Simulation summary

Compound	Space group	Case	Method	Energy relative to the unstrained cell [meV/atom]	Uniaxial stress, positive in tension [GPa]
monoclinic HfSi2N4	Pm, no. 6	[010] axis strained uniaxially by -2%	LDA	5.379	-7.237